At the r2SCAN+rVV10 level, MnAsS3 [C2/m] shows an incompressibility of 32 GPa.

According to hybrid DFT (HSE06), AgHg2BS4 [I-4] has a calculated Eg^dir of 1.31 eV and a calculated Eg^SOC of 1.31 eV.